{"compound": "Pt2Ta", "space_group": "No. 63", "system": "(001)-oriented surface, 9.5 Å thick", "method": "DFT-HSE06", "electron work function [eV]": 5.00}
{"compound": "LaPdGa2Si", "space_group": "C2", "system": "Ni substituting for Si, 1 in 5", "method": "DFT-r2SCAN", "substitutional energy [eV]": 0.67}